First-principles data

The Ir_Ga defect in α-GaN (charge -1, spin 3/2, about C3v symmetry, nucleus: N with 3 Ga at 1.90 Å and 1 Ir at 2.11 Å, 2.11 Å from the atom with the most spin) was studied in PBEsol on HSE06 geometries, where its a_iso(¹⁴N) equals 3.96 MHz, its ¹⁴N anisotropic hyperfine constant b (A∥ = a + 2b) equals 1.27 MHz, its ¹⁴N nuclear quadrupole coupling constant equals 0.16 MHz and its net spin within the atom's Voronoi cell equals 0.174 electrons. Within HSE06, a Mg_Al-V_N pair in wurtzite AlN (charge +1, spin 1/2, about Cs symmetry, nucleus: N with 4 Al at 1.84 to 1.92 Å, 1.84 Å from the atom with the most spin, mean of 2 alike) is found to have an a_iso(¹⁴N) of 4.62 MHz, a ¹⁴N anisotropic hyperfine constant b (A∥ = a + 2b) of 1.27 MHz, a ¹⁴N nuclear quadrupole coupling constant of 0.34 MHz, an EFG asymmetry parameter η of 0.57, a net spin within the atom's Voronoi cell of 0.025 electrons and a s-projected spin magnetization within the atom's PAW sphere of 0.002 electrons. Within PBEsol on HSE06 geometries, an Al_Si-B_Si pair in β-Si₃N₄ (charge -1, spin 1/2, about Cs symmetry, nucleus: N with 3 Si at 1.73 to 1.75 Å, 2.84 Å from the atom with the most spin, mean of 2 alike) is found to have an a_iso(¹⁴N) of 3.21 MHz, a ¹⁴N anisotropic hyperfine constant b (A∥ = a + 2b) of 4.39 MHz, a ¹⁴N nuclear quadrupole coupling constant of -1.46 MHz and a net spin within the atom's Voronoi cell of 0.082 electrons. Within r2SCAN on HSE06 geometries, In on Hf's site next to N on O's site in monoclinic HfO2 (space group P21/c) (charge -1, spin 1/2, on the O site with 3 Hf at a mean 2.08 Å, about C1 symmetry, nucleus: N with 2 Hf at 2.10 to 2.16 Å and 1 In at 2.11 Å, part of the defect and with the most spin) (remark: this charge is never the stable one; in a test radical the isotropic part was over 25% off the all-electron value) is found to have an a_iso(¹⁴N) of 45.6 MHz and a ¹⁴N anisotropic hyperfine constant b (A∥ = a + 2b) of 37.8 MHz. Within PBEsol on HSE06 geometries, a Mg_B-Mg_B pair in BN (space group F4̄3m, #216) (charge 0, spin 1, about C2v symmetry, nucleus: N with 2 B at 1.46 to 1.47 Å and 2 Mg at 1.86 Å, with the most spin) (remark: probably depends on the cell's size; a mean over unlike nuclei or directions) is found to have an a_iso(¹⁴N) of 4.12 MHz, a ¹⁴N anisotropic hyperfine constant b (A∥ = a + 2b) of 9.62 MHz and a net spin within the atom's Voronoi cell of 0.381 electrons.